Relaxed structures from a DFT study of interstitial Na at the threading mixed (a+c) dislocation in GaN (P63mc)

They can include metastable forms and reference structures, such as a clean host or a free molecule. Learned potentials proposed many of the starting structures, and made any amorphous part.

The defect in the dipole's cell (Ga336N336Na, net moment 1 μB), relaxed in r2SCAN:
673
Lattice="19.2073 -19.3712 2.4399 18.9034 19.3712 -3.2153 0 0 10.3674" pbc="T T T"
N 13.716 12.102 -2.033
N 21.727 9.212 -1.763
N 16.991 11.985 -1.796
N 23.363 11.991 -1.774
N 20.207 11.975 -1.718
N 15.676 14.811 -1.692
N 18.847 14.748 -1.597
N 21.984 14.757 -1.601
Ga 28.044 7.448 -1.518
Ga 13.678 10.172 -1.494
Ga 15.299 7.291 -1.355
Ga 26.461 10.162 -1.37
N 20.673 17.54 -1.385
N 17.506 17.577 -1.365
Ga 26.615 4.716 -1.152
Ga 24.918 7.423 -1.208
Ga 16.914 10.104 -1.227
Ga 23.317 10.154 -1.168
Ga 15.378 12.918 -1.207
Ga 24.962 12.915 -1.17
Ga 18.554 7.344 -1.125
Ga 21.763 7.385 -1.083
Ga 20.137 10.123 -1.12
Ga 18.621 12.88 -1.066
Ga 21.81 12.902 -1.056
Ga 23.498 4.653 -0.96
Ga 20.325 4.613 -0.923
Ga 17.355 15.698 -0.896
Ga 20.452 15.675 -0.884
Ga 28.582 2.078 -0.839
Ga 22.271 1.872 -0.67
Ga 25.422 1.928 -0.748
Ga 19.142 18.465 -0.656
Ga 35.345 0.969 -0.599
Ga 32.188 1.232 -0.631
Ga 19.116 1.829 -0.645
N 32.574 4.782 -0.379
N 7.088 4.653 -0.269
Ga 29.178 -3.533 -0.062
Ga 12.844 0.546 -0.128
Ga 34.166 3.775 -0.111
N 10.361 4.588 -0.098
N 8.867 7.413 -0.053
Ga 9.888 0.851 0.04
Ga 3.589 0.928 0.078
Ga 6.747 0.922 0.056
N 10.535 10.24 0.124
N 29.549 4.809 0.247
N 12.125 7.335 0.245
Ga 16.767 -3.797 0.298
Ga 5.455 3.707 0.277
Ga 8.662 3.677 0.344
N 13.731 4.411 0.424
N 27.981 7.476 0.421
Ga 7.215 6.485 0.459
N 13.744 10.174 0.471
Ga 11.931 3.584 0.571
N 15.336 7.28 0.616
N 26.414 10.187 0.573
N 12.2 -4.773 0.722
Ga 31.186 4.103 0.701
Ga 10.43 6.428 0.655
N 24.893 7.422 0.737
N 16.938 10.115 0.737
Ga 15.39 -6.588 0.821
Ga 31.208 -6.23 0.788
N 26.587 4.699 0.79
N 18.57 7.329 0.836
N 20.131 10.133 0.836
N 23.291 10.168 0.782
N 15.426 12.97 0.757
N 24.912 12.95 0.778
N 10.647 -7.439 0.882
N 17.117 4.507 0.925
Ga 29.606 6.612 0.873
N 21.76 7.379 0.87
Ga 12.086 9.218 0.901
N 18.612 12.916 0.892
N 21.778 12.931 0.896
N 20.347 4.585 1.035
N 23.502 4.637 0.989
Ga 13.676 6.295 1.042
N 33.534 -1.631 1.095
N 28.634 2.019 1.113
Ga 28.025 9.276 1.056
N 17.235 15.732 1.05
N 20.388 15.712 1.067
N 7.565 -7.389 1.241
Ga 13.84 -4.058 1.179
N 25.437 1.916 1.207
Ga 15.295 9.163 1.231
Ga 13.736 12.036 1.153
Ga 12.278 -6.584 1.33
N 9.238 -4.666 1.272
N 32.244 1.362 1.318
N 15.989 1.65 1.34
N 19.139 1.787 1.312
N 22.292 1.846 1.286
Ga 26.504 6.538 1.3
Ga 24.891 9.249 1.343
N 19.086 18.5 1.295
N 30.315 -0.567 1.388
N 35.379 1.053 1.365
Ga 28.19 3.85 1.375
Ga 16.957 6.396 1.417
Ga 18.531 9.189 1.435
Ga 16.982 11.96 1.422
Ga 10.697 -9.241 1.495
N 6.192 -4.608 1.512
N 27.223 -0.741 1.473
Ga 23.37 6.487 1.51
Ga 21.733 9.222 1.469
Ga 20.196 11.967 1.51
Ga 23.366 11.989 1.46
Ga 33.739 -3.409 1.637
N 11.202 -1.982 1.563
N 21.025 -0.954 1.617
N 24.158 -0.901 1.553
Ga 15.577 3.523 1.575
Ga 25.113 3.76 1.649
Ga 20.193 6.449 1.551
Ga 18.798 14.736 1.643
Ga 21.959 14.745 1.633
Ga 15.614 14.758 1.603
N 8.073 -1.845 1.695
N 14.745 -1.36 1.692
N 17.867 -1.049 1.699
Ga 18.793 3.656 1.731
Ga 21.979 3.705 1.745
Ga 9.176 -6.504 1.783
N 26.049 -3.653 1.845
N 28.983 -3.347 1.798
Na 31.132 -2.971 1.765
N 4.925 -1.827 1.785
Ga 35.224 -0.798 1.827
N 12.822 0.576 1.801
N 34.145 3.872 1.826
Ga 20.649 17.52 1.845
Ga 10.839 -3.82 1.851
N 22.933 -3.703 1.876
Ga 32.14 -0.483 1.921
Ga 27.083 1.102 1.918
Ga 17.488 17.544 1.867
N 19.819 -3.745 1.982
N 6.77 0.948 2.01
N 9.901 0.891 1.991
Ga 20.771 0.917 2.043
N 3.614 0.95 2.032
Ga 23.924 0.966 1.988
Ga 30.341 1.5 1.992
N 23.077 -14.72 2.135
N 24.784 -6.463 2.113
Ga 7.791 -3.704 2.147
Ga 17.644 0.837 2.085
N 19.905 -14.724 2.205
N 23.258 -9.231 2.238
N 21.596 -6.491 2.152
N 28.038 -6.384 2.248
N 16.742 -3.88 2.233
Ga 28.828 -1.54 2.192
Ga 14.643 0.584 2.241
Ga 33.86 2.029 2.151
N 5.479 3.729 2.234
N 21.628 -11.983 2.268
N 24.829 -11.964 2.25
N 20.083 -9.253 2.343
N 26.482 -9.192 2.3
N 18.455 -6.541 2.35
Ga 4.678 -3.687 2.282
Ga 22.652 -1.833 2.32
Ga 25.787 -1.774 2.258
N 8.692 3.709 2.306
N 16.783 -14.667 2.395
N 18.472 -11.975 2.431
Ga 19.512 -1.88 2.405
Ga 12.873 -1.393 2.401
Ga 9.716 -0.995 2.392
N 7.237 6.499 2.419
Ga 16.367 -2.034 2.516
Ga 3.386 -0.914 2.523
Ga 6.545 -0.921 2.47
N 11.964 3.607 2.528
N 31.062 3.76 2.51
Ga 19.629 -18.446 2.562
N 16.931 -9.261 2.609
Ga 21.428 -4.625 2.644
Ga 24.554 -4.584 2.581
Ga 27.744 -4.467 2.606
N 10.466 6.439 2.622
Ga 21.486 -15.678 2.742
N 15.337 -11.94 2.749
Ga 11.564 1.71 2.72
Ga 8.394 1.829 2.738
Ga 5.23 1.862 2.731
Ga 23.216 -7.373 2.805
Ga 26.431 -7.31 2.849
N 15.331 -6.561 2.76
N 31.407 -6.23 2.817
Ga 18.354 -4.687 2.832
Ga 2.069 1.857 2.762
N 29.547 6.541 2.81
Ga 18.343 -15.676 2.855
Ga 20.063 -12.918 2.945
Ga 23.226 -12.9 2.855
Ga 21.69 -10.153 2.925
Ga 24.871 -10.115 2.897
Ga 20.071 -7.414 2.926
Ga 32.668 4.684 2.871
N 12.13 9.195 2.874
Ga 28.087 -10.086 3.038
N 13.786 -9.242 3.005
N 13.718 -3.773 2.996
Ga 7.108 4.627 2.952
N 13.738 6.297 3.021
N 27.976 9.244 2.996
Ga 18.546 -10.167 3.11
Ga 10.363 4.542 3.114
N 13.826 11.959 3.123
Ga 16.938 -12.89 3.18
N 12.207 -11.896 3.193
Ga 16.958 -7.444 3.221
Ga 29.704 -7.216 3.153
N 26.451 6.492 3.243
Ga 8.853 7.395 3.16
N 15.35 9.134 3.201
N 12.214 -6.525 3.269
Ga 15.303 -4.723 3.317
N 28.096 3.75 3.314
N 24.864 9.232 3.289
Ga 10.495 10.209 3.323
Ga 15.412 -10.146 3.442
N 10.64 -9.206 3.436
N 33.285 -3.515 3.448
N 16.991 6.369 3.382
N 18.553 9.182 3.394
N 21.73 9.212 3.421
N 17.018 11.967 3.387
N 23.365 11.992 3.409
N 15.531 3.524 3.519
Ga 29.695 4.747 3.496
N 20.188 6.425 3.506
N 23.341 6.454 3.46
Ga 12.081 7.3 3.453
N 20.213 11.975 3.465
N 15.69 14.803 3.535
Ga 13.834 -12.801 3.592
N 25.057 3.702 3.595
N 18.834 14.756 3.596
N 21.98 14.759 3.584
Ga 13.837 -7.447 3.664
N 9.113 -6.46 3.726
N 18.759 3.622 3.69
N 21.936 3.663 3.698
Ga 13.759 4.419 3.656
Ga 28.044 7.449 3.666
Ga 13.724 10.101 3.689
N 10.739 -3.734 3.785
N 35.158 -0.805 3.772
N 32.107 -0.593 3.845
Ga 15.313 7.267 3.83
Ga 26.462 10.162 3.813
N 20.67 17.54 3.8
N 17.502 17.569 3.821
Ga 12.268 -10.108 3.864
Ga 31.586 -4.524 3.945
N 23.871 0.915 3.944
N 27.045 1.025 3.878
N 30.293 1.354 3.928
Ga 12.351 -4.726 3.969
N 17.598 0.794 4.034
N 20.722 0.868 3.996
Ga 26.615 4.718 4.033
Ga 24.918 7.424 3.976
Ga 16.927 10.092 3.957
Ga 23.318 10.155 4.016
Ga 15.408 12.904 3.969
Ga 24.962 12.916 4.014
Ga 10.715 -7.417 4.127
N 7.719 -3.652 4.091
N 28.875 -1.635 4.145
N 33.848 2.079 4.099
Ga 17.081 4.549 4.141
Ga 18.559 7.339 4.059
Ga 21.764 7.386 4.101
Ga 20.14 10.123 4.063
Ga 18.627 12.885 4.115
Ga 21.812 12.903 4.127
N 4.616 -3.644 4.231
N 25.76 -1.823 4.219
N 14.605 0.554 4.173
Ga 23.498 4.654 4.225
N 22.606 -1.885 4.274
N 12.817 -1.319 4.336
Ga 28.578 2.088 4.349
Ga 20.327 4.611 4.261
Ga 17.284 15.689 4.282
Ga 20.437 15.674 4.298
N 19.462 -1.937 4.359
Ga 33.52 -1.695 4.355
N 6.483 -0.874 4.424
N 9.654 -0.941 4.351
Ga 25.418 1.936 4.441
N 19.652 -18.413 4.519
Ga 7.592 -7.387 4.483
Ga 9.268 -4.69 4.517
N 24.54 -4.626 4.538
N 16.365 -2.115 4.465
N 3.33 -0.873 4.475
Ga 19.118 1.827 4.539
Ga 22.271 1.873 4.515
Ga 19.127 18.457 4.525
N 21.381 -4.67 4.593
N 27.746 -4.555 4.566
Ga 30.287 -0.513 4.634
Ga 35.361 0.987 4.605
Ga 32.2 1.255 4.593
Ga 15.971 1.721 4.564
N 21.503 -15.655 4.695
N 11.5 1.795 4.677
N 2.017 1.893 4.714
N 5.184 1.9 4.685
N 8.354 1.877 4.694
N 18.351 -15.636 4.805
N 23.234 -12.886 4.809
N 23.194 -7.392 4.759
N 26.439 -7.339 4.815
N 18.276 -4.747 4.775
Ga 6.184 -4.622 4.75
Ga 11.151 -2.069 4.798
Ga 21.013 -0.92 4.846
Ga 24.157 -0.876 4.785
Ga 27.258 -0.753 4.75
N 32.566 4.776 4.807
N 20.056 -12.901 4.894
N 21.674 -10.153 4.875
N 24.877 -10.117 4.855
N 20.023 -7.437 4.872
Ga 8.043 -1.877 4.923
Ga 14.72 -1.279 4.931
Ga 17.853 -0.99 4.923
N 7.087 4.649 4.913
N 28.116 -10.097 5.004
Ga 4.899 -1.847 5.015
N 16.909 -12.864 5.121
N 18.509 -10.167 5.054
N 29.767 -7.259 5.135
Ga 22.939 -3.672 5.109
Ga 26.095 -3.618 5.083
Ga 29.234 -3.416 5.056
Ga 12.845 0.545 5.055
Ga 34.169 3.783 5.078
N 10.361 4.583 5.085
N 8.863 7.4 5.127
N 16.886 -7.477 5.163
Ga 19.818 -3.708 5.218
Ga 9.888 0.85 5.224
Ga 6.747 0.921 5.24
Ga 18.121 -17.49 5.279
Ga 24.779 -6.427 5.336
N 15.182 -4.817 5.252
Ga 3.591 0.928 5.262
N 10.526 10.198 5.296
Ga 19.962 -14.75 5.44
Ga 23.115 -14.743 5.364
N 15.353 -10.166 5.382
Ga 21.602 -6.462 5.383
N 29.551 4.8 5.434
N 12.125 7.321 5.429
N 13.762 -12.847 5.532
Ga 21.661 -11.987 5.501
Ga 24.84 -11.967 5.476
Ga 23.267 -9.212 5.468
Ga 26.47 -9.177 5.523
Ga 28.024 -6.356 5.467
Ga 16.769 -3.797 5.482
Ga 5.454 3.705 5.461
Ga 8.662 3.674 5.527
Ga 16.862 -14.705 5.637
Ga 20.111 -9.24 5.58
N 13.76 -7.484 5.603
Ga 18.48 -6.512 5.59
N 13.734 4.404 5.61
Ga 7.211 6.478 5.642
N 27.982 7.473 5.605
Ga 18.525 -11.987 5.67
N 13.757 10.13 5.667
N 12.204 -10.139 5.803
N 31.903 -4.632 5.773
Ga 11.932 3.581 5.755
Ga 10.428 6.421 5.84
N 15.342 7.266 5.803
N 26.414 10.186 5.757
Ga 16.98 -9.27 5.851
N 12.2 -4.772 5.906
Ga 31.182 4.084 5.896
N 24.895 7.42 5.921
N 16.941 10.105 5.922
N 15.418 12.936 5.943
Ga 15.4 -11.975 5.992
Ga 15.391 -6.588 6.005
N 26.59 4.693 5.975
N 18.573 7.325 6.021
N 20.134 10.13 6.02
N 23.292 10.167 5.966
N 24.913 12.95 5.962
N 10.648 -7.438 6.065
Ga 31.405 -6.437 6.079
N 17.12 4.502 6.111
Ga 29.606 6.606 6.056
N 21.763 7.376 6.054
Ga 12.082 9.201 6.085
N 18.612 12.91 6.076
N 21.779 12.93 6.08
Ga 13.844 -9.272 6.249
N 20.35 4.583 6.22
N 23.508 4.631 6.175
Ga 13.677 6.289 6.227
Ga 28.025 9.274 6.24
N 17.228 15.723 6.239
N 33.528 -1.699 6.292
N 28.635 2.009 6.298
N 20.386 15.71 6.251
Ga 12.273 -11.933 6.437
N 7.565 -7.388 6.425
Ga 13.84 -4.058 6.363
N 25.454 1.896 6.397
Ga 15.302 9.146 6.421
Ga 13.749 11.976 6.369
Ga 12.278 -6.583 6.514
N 9.238 -4.666 6.456
N 32.245 1.301 6.527
N 15.991 1.648 6.524
N 19.142 1.785 6.497
N 22.299 1.842 6.47
Ga 26.505 6.533 6.484
Ga 24.891 9.248 6.527
N 19.078 18.495 6.479
Ga 33.306 -3.611 6.594
N 30.29 -0.536 6.557
N 35.374 1.016 6.56
Ga 28.189 3.836 6.564
Ga 16.96 6.39 6.602
Ga 18.534 9.186 6.618
Ga 16.983 11.954 6.604
Ga 23.367 11.988 6.644
Ga 10.698 -9.24 6.679
N 6.19 -4.607 6.696
N 11.202 -1.982 6.747
N 24.177 -0.909 6.737
N 27.288 -0.803 6.688
Ga 20.195 6.446 6.735
Ga 23.373 6.482 6.694
Ga 21.735 9.22 6.652
Ga 20.196 11.965 6.692
Ga 15.58 14.767 6.693
N 21.033 -0.957 6.801
Ga 15.575 3.522 6.756
Ga 25.12 3.747 6.834
Ga 18.791 14.733 6.81
Ga 21.957 14.745 6.814
N 8.073 -1.845 6.879
N 14.746 -1.36 6.876
N 17.87 -1.05 6.883
Ga 18.795 3.654 6.916
Ga 21.983 3.702 6.929
Ga 9.176 -6.503 6.967
Ga 10.839 -3.82 7.035
N 26.111 -3.66 7.032
N 29.264 -3.486 6.971
N 4.924 -1.827 6.969
Ga 35.175 -0.864 7.005
N 12.823 0.577 6.984
N 34.144 3.853 7.011
Ga 17.475 17.536 7.036
Ga 20.644 17.518 7.025
N 22.957 -3.705 7.061
Ga 32.097 -0.633 7.085
Ga 27.11 1.06 7.107
N 18.066 -17.454 7.231
N 19.828 -3.746 7.166
N 3.612 0.949 7.217
N 6.77 0.948 7.194
N 9.901 0.891 7.175
Ga 20.776 0.915 7.227
Ga 23.932 0.959 7.173
Ga 30.338 1.43 7.169
N 23.077 -14.72 7.318
N 21.599 -6.49 7.334
N 24.791 -6.464 7.294
Ga 7.79 -3.703 7.331
Ga 17.646 0.837 7.268
Ga 33.85 2 7.328
N 19.907 -14.721 7.389
N 24.828 -11.966 7.433
N 23.259 -9.229 7.422
N 28.052 -6.42 7.428
N 16.745 -3.88 7.417
Ga 25.814 -1.783 7.45
Ga 28.96 -1.663 7.366
Ga 14.644 0.584 7.425
N 5.477 3.727 7.418
N 21.629 -11.982 7.451
N 20.083 -9.252 7.527
N 26.481 -9.199 7.483
N 18.457 -6.541 7.533
Ga 4.675 -3.686 7.466
Ga 22.664 -1.835 7.504
N 8.692 3.709 7.49
N 16.786 -14.662 7.58
N 18.473 -11.973 7.615
Ga 19.517 -1.881 7.589
Ga 12.873 -1.393 7.585
Ga 9.716 -0.994 7.576
N 7.233 6.494 7.603
Ga 19.634 -18.442 7.749
Ga 16.369 -2.034 7.7
Ga 3.382 -0.915 7.706
Ga 6.543 -0.921 7.654
N 11.963 3.609 7.712
N 31.069 3.76 7.707
N 16.931 -9.261 7.793
Ga 21.441 -4.624 7.826
Ga 24.588 -4.584 7.764
Ga 27.827 -4.482 7.752
N 10.465 6.442 7.806
Ga 21.487 -15.677 7.926
N 15.334 -11.941 7.934
N 15.331 -6.561 7.943
Ga 11.565 1.711 7.904
Ga 8.394 1.829 7.922
Ga 2.065 1.853 7.945
Ga 5.229 1.86 7.915
Ga 18.347 -15.67 8.043
Ga 23.225 -12.901 8.039
Ga 23.219 -7.371 7.988
Ga 26.429 -7.315 8.031
N 31.403 -6.45 8.013
Ga 18.359 -4.686 8.015
N 29.547 6.54 7.993
Ga 20.064 -12.916 8.129
Ga 21.69 -10.152 8.108
Ga 24.869 -10.118 8.08
Ga 20.073 -7.413 8.109
Ga 7.106 4.625 8.136
Ga 32.673 4.683 8.052
N 12.115 9.212 8.059
Ga 28.078 -10.108 8.219
N 13.786 -9.242 8.188
N 13.719 -3.773 8.18
N 13.734 6.307 8.204
N 27.976 9.243 8.18
Ga 18.547 -10.165 8.294
Ga 10.364 4.545 8.298
Ga 8.847 7.391 8.346
Ga 16.939 -12.887 8.365
N 12.205 -11.897 8.377
Ga 16.959 -7.443 8.404
Ga 29.661 -7.29 8.354
N 26.451 6.49 8.427
N 15.316 9.179 8.391
N 12.215 -6.525 8.453
Ga 15.305 -4.723 8.5
N 28.097 3.744 8.503
N 24.863 9.231 8.472
Ga 10.471 10.204 8.516
Ga 15.411 -10.146 8.625
N 10.64 -9.206 8.62
N 33.243 -3.587 8.559
N 16.98 6.384 8.567
N 23.34 6.453 8.644
Ga 12.079 7.312 8.638
N 18.543 9.19 8.579
Ga 31.587 -4.626 8.659
N 15.529 3.528 8.7
Ga 29.696 4.745 8.676
N 20.183 6.428 8.691
Ga 13.83 -12.805 8.776
Ga 13.838 -7.447 8.847
N 25.058 3.696 8.778
Ga 13.758 4.426 8.84
N 9.114 -6.46 8.91
N 18.755 3.626 8.874
N 21.934 3.663 8.882
Ga 12.268 -10.109 9.048
N 10.739 -3.734 8.969
N 35.129 -0.839 8.959
N 32.09 -0.628 9.029
N 23.871 0.911 9.128
N 27.053 1.006 9.062
N 30.282 1.318 9.111
Ga 12.352 -4.726 9.152
N 17.597 0.795 9.217
N 20.721 0.868 9.179
Ga 10.715 -7.417 9.311
N 7.719 -3.652 9.275
N 28.897 -1.73 9.327
N 33.839 2.069 9.278
Ga 17.075 4.557 9.323
N 4.616 -3.644 9.415
N 25.754 -1.836 9.404
N 14.605 0.555 9.357
N 19.461 -1.937 9.542
N 22.604 -1.886 9.457
Ga 33.481 -1.78 9.477
N 12.817 -1.318 9.519
N 9.654 -0.941 9.535
N 16.364 -2.114 9.649
N 6.482 -0.874 9.608
N 19.651 -18.418 9.703
Ga 7.592 -7.387 9.667
Ga 9.268 -4.69 9.701
N 24.524 -4.633 9.716
N 27.7 -4.594 9.711
N 3.327 -0.874 9.659
Ga 15.97 1.724 9.747
N 21.374 -4.672 9.775
Ga 30.282 -0.56 9.818
N 21.502 -15.658 9.879
N 23.182 -7.397 9.942
Ga 6.183 -4.622 9.934
Ga 27.278 -0.786 9.9
N 11.5 1.797 9.861
N 2.013 1.891 9.898
N 5.183 1.9 9.869
N 8.354 1.878 9.878
N 18.348 -15.647 9.991
N 23.231 -12.89 9.993
N 24.867 -10.125 10.038
N 26.404 -7.355 9.996
N 18.273 -4.748 9.958
Ga 11.15 -2.069 9.981
Ga 21.012 -0.919 10.029
Ga 24.157 -0.879 9.968
N 20.053 -12.906 10.078
N 21.669 -10.157 10.059
N 20.018 -7.438 10.056
Ga 8.043 -1.877 10.106
Ga 14.719 -1.279 10.114
Ga 17.852 -0.989 10.106
N 18.507 -10.17 10.238
N 28.099 -10.113 10.187
Ga 4.897 -1.847 10.198
N 16.908 -12.87 10.306
N 16.884 -7.478 10.346
N 29.674 -7.308 10.321
Ga 22.932 -3.674 10.29
Ga 26.084 -3.634 10.26
N 15.181 -4.817 10.435
N 30.951 -4.452 10.378
Ga 19.814 -3.708 10.401
Ga 18.11 -17.506 10.461
Ga 23.113 -14.745 10.548
Ga 24.762 -6.43 10.521
Ga 19.959 -14.755 10.624
N 15.353 -10.166 10.566
Ga 21.595 -6.463 10.567
Ga 27.974 -6.371 10.645
N 13.765 -12.847 10.714
Ga 21.658 -11.99 10.685
Ga 24.836 -11.972 10.66
Ga 23.262 -9.216 10.652
Ga 26.459 -9.187 10.705
Ga 16.858 -14.714 10.819
Ga 20.109 -9.242 10.764
N 13.76 -7.485 10.786
Ga 18.477 -6.512 10.774
Ga 18.524 -11.991 10.854
N 12.204 -10.14 10.987
Ga 16.979 -9.27 11.034
Ga 15.401 -11.976 11.175
Ga 13.843 -9.272 11.432
Ga 12.274 -11.936 11.62
N 18.057 -17.464 12.414
